DFT results

Compound  Symmetry  Functional  Remark  Near-Fermi-level density of states (DOS, window half-width ≈ 0.2 eV) [states/eV per atom]
Cu3Au-type TiPt3  -  DFT (r2SCAN)  doubtful  0.385
I1 O4 Sb2 Yb1  P4/mmm  DFT (PBEsol)  doubtful: two programs disagree under PBEsol  0.244